| Crystal | Symmetry | Method | Result |
|---|---|---|---|
| K$_{2}$Ca$_{2}$SbP | P4mm | r2SCAN+rVV10 shifted to the HSE06 gap | refractive index at 589 nm (across c) 2.78; refractive index at 589 nm (along c) 2.80 |
| C$_{10}$H$_{9}$Mo$_{2}$N$_{3}$O$_{8}$ | P$\bar{1}$ | r2SCAN+rVV10 shifted to the HSE06 gap | refractive index at 589 nm (at 20° from a) 1.81; refractive index at 589 nm (at 48° from b) 2.01; refractive index at 589 nm (at 40° from c) 2.20 |
| K2Sc2ZrSe6 | C2/m | r2SCAN+rVV10 shifted to the HSE06 gap | refractive index at 589 nm (perpendicular to the ab plane) 2.48; refractive index at 589 nm (along a) 3.01; refractive index at 589 nm (along b) 3.01 |
| NaTl$_{2}$PaBr$_{8}$ | P2/m | r2SCAN+rVV10 shifted to the HSE06 gap | refractive index at 589 nm (at 35° from a) 2.06; refractive index at 589 nm (along b) 2.12; refractive index at 589 nm (at 35° from c) 2.26 |